DFT results

formula, case, method, minimum Fe bond length at the lowest-energy domain-wall site [Å], Bader charge of Fe at its most stable site at the domain wall [e], magnetic moment of Fe (at its best place at the wall) [μB], minimum Fe bond length in the lower-energy domain [Å], Fe Bader charge in the more stable domain [e], magnetic moment of Fe (in its preferred domain) [μB]
Fe-for-Ga substitution at the (21-30) 180° domain wall of wurtzite-structure GaN, "IDB*-type boundary kinked every 2½ cells, advancing by displacement of its kinks, defect in the 0 charge state, 87 Å² of wall per defect", r2SCAN+rVV10, 1.93, 1.53, 3.89, 1.96, 1.54, 3.90